{"formula": "Si(100)-(2×1), with one H on each dimer atom", "case": "etch step (*Si)2(*SiH)SiH + Cl2(g) → (*Si)2SiHCl + *SiHCl (Cl2 breaking the Si-Si dimer bond), 1.18 nm² cell", "xc": "HSE06-D3(BJ)//r²SCAN+rVV10 with a ωB97M-V cluster correction", "remark": "not checked against measurements", "E_ads before reaction (negative = bound) [eV]": -0.20, "reaction energy relative to the separated reactants [eV]": -3.60}